| formula | symmetry | theory | result |
|---|---|---|---|
| Ba3LaScS6 | R-3c, rhombohedral | r²SCAN+rVV10 | linear pressure coefficient of Eg -15.7 meV/GPa; calculated band gap volume deformation potential 0.84 eV; calculated direct-gap volume deformation potential aV 1.03 eV; bulk modulus −V(∂P/∂V) 53.5 GPa |
| Sr6Co5O15 | C2 | r²SCAN+U | linear pressure coefficient of Eg -29.8 meV/GPa; calculated band gap volume deformation potential 3.32 eV; calculated direct-gap volume deformation potential aV 3.30 eV; relative change in magnetic moment per unit volumetric strain, (dM/M)/(dV/V) 0.78; bulk modulus −V(∂P/∂V) 112 GPa |
| RbFe3(SeO4)2(OH)6 | R-3m, rhombohedral | r²SCAN+U | linear pressure coefficient of Eg -24.0 meV/GPa; calculated band gap volume deformation potential 1.04 eV; calculated direct-gap volume deformation potential aV 1.16 eV; relative change in magnetic moment per unit volumetric strain, (dM/M)/(dV/V) 0.04; bulk modulus −V(∂P/∂V) 43.5 GPa |
| In7GaP8 | F-43m | r²SCAN+rVV10 | linear pressure coefficient of Eg 67.9 meV/GPa; calculated band gap volume deformation potential -4.91 eV; bulk modulus −V(∂P/∂V) 72.4 GPa |